- cobalt palladium nickel silicide (CoPd₂NiSi₄) (Pm, No. 6), biaxially strained by -1% in the (001) plane: r2SCAN average volume per atom 13 A^3/atom